With DFT (PBEsol), we obtain for Zn<sub>7</sub>Ta [Fm-3m] a bulk elastic modulus of 112 GPa.

With r2SCAN meta-GGA, we obtain for AgPd<sub>8</sub>Ge<sub>2</sub> [C2/m] a V/N of 15.3 Å^3/atom.

Calculations on GaPtZrLi [F-43m] with MACE-MPA-0 (machine-learned potential) yield a bulk elastic modulus of 152 GPa.

With N12-SX, we obtain for Li4Ba2SrCaP4 [C2/m] a theoretical minimum direct band gap of 1.645 eV.

Calculations on Al3IrO [R-3c] with DFT (PBEsol) yield a ΔE<sub>f</sub> of -0.96 eV per atom.

With HSE06 hybrid DFT, we obtain for InHf<sub>3</sub>P [Cmcm] a density of electronic states g(E) within roughly 0.2 eV on either side of the Fermi level of 0.500 states/eV per atom.

Calculations on ordered SbSe<sub>1.5</sub>S<sub>0.5</sub> [Cm] with HSE06+D3 yield an a-axis length of 16.05 angstrom, a unit-cell edge length b of 4.009 angstrom, a lattice parameter c of 12.22 angstrom, a mass density of 5.284 g/cm3, an average nearest-neighbor distance of 2.456 angstrom and a β (conventional cell) of 125.0 degrees.

With r2SCAN+SOC, we obtain for HfV2N [P4/nmm] a density of electronic states g(E) within roughly 0.2 eV on either side of the Fermi level of 0.823 states/eV per atom.